Crystal  Space group  Theory  Remark  Enthalpy of formation [eV per atom]
ZnC4H4Se4  C2, monoclinic  r2SCAN+D3(BJ)-ATM  doubtful: it includes the strain energy of another functional's geometry  0.0